Calculated properties

Within hybrid DFT (HSE06), the F–F complex (Fᵢ–Fᵢ) in InGaZnO₄ (#10) (Ga and Zn ordered in rows, charge -1, spin 1/2, about Cs symmetry, nucleus: In with 6 O at 2.14 to 2.24 Å, 3.12 Å from the atom with the most spin) (remark: this charge is never the stable one; the isotropic part lacks core polarization) is found to have a principal ¹¹⁵In hyperfine value (smallest in size) of -16.2 MHz, a principal ¹¹⁵In hyperfine value (middle in size) of -17.3 MHz and a principal ¹¹⁵In hyperfine value (largest in size) of -18.6 MHz. A Co substitutional on In (CoIn) in bixbyite In₂O₃ (#206) (charge 0, spin 2, on the In site with 6 O at a mean 2.18 Å, about S6 symmetry, nucleus: In with 6 O at 2.13 to 2.24 Å, 3.81 Å from the atom with the most spin, mean of 6 alike) was studied in hybrid DFT (HSE06) (remark: the isotropic part lacks core polarization), where its principal ¹¹⁵In hyperfine value (smallest in size) equals -0.48 MHz, its principal ¹¹⁵In hyperfine value (middle in size) equals -2.38 MHz and its principal ¹¹⁵In hyperfine value (largest in size) equals -2.65 MHz.